Task: estimate the r2SCAN ΔSCF on r2SCAN+rVV10 geometries result for a surface Al atom (bonded to F and 4 O, and to N of the adsorbate; 1.7 Å below the adsorbate-free surface's top heavy atom) beside intact adsorbed NH3 on amorphous Al2O3 with 7.2 F per nm² (coverage 0.90 per nm²) (remark: its lab check passed, but had no case like this; one small patch, and a learned potential made the glass; the surface is metastable, as it has a lower form; a bond of the surface opens).
Answer: Al 2p3/2 binding energy shift relative to the substrate peak 0.55 eV, initial-state Al 2p3/2 chemical shift referenced to the substrate signal 0.36 eV and final-state contribution to the Al 2p3/2 core-level shift relative to the substrate peak 0.19 eV